Simulation summary

| Formula | System | Theory | Remark | Electron affinity [eV] |
|---|---|---|---|---|
| lead(II) oxide (PbO) | 2D slab, uniaxial strain ε_xx = +0.5%, x ∥ shortest lattice vector | PBE+D3(BJ) | - | 2.04 |
| GaSe | sheet, +1.6% uniaxial strain along a shortest lattice vector, other dimensions held | HSEsol | - | 3.59 |
| GaTe | sheet, on the lattice of GaSe | PBE | - | 3.68 |
| antimony sulfide (Sb₂S₃) | 2D slab | PBEsol+D3 | - | 5.21 |
| Ti₂N₂FBr | 2D slab, ε_biax = +0.5% in plane | PBEsol | doubtful | 6.00 |
| GST124 (GeSb₂Te₄) | 2D slab | PBEsol | doubtful | 4.18 |
| BiAsS3 | sheet | HSE06@PBE | - | 4.19 |
| WMoTe₄ | 2D slab, ε_biax = +1.2% in plane | PBE | - | 3.95 |
| chromium(III) chloride (CrCl₃) | 2D slab, ε_biax = +3% in plane | PBE | - | 5.24 |
| SnSSe | 2D slab | r²SCAN | doubtful | 5.36 |
| molybdenum disulphide (MoS₂) | 2D slab, ε_biax = -2.4% in plane | PBEsol | - | 4.02 |
| vanadium(III) oxybromide (VOBr) | 2D slab | HSE06 | doubtful: this k-mesh is coarse for a metal | 4.47 |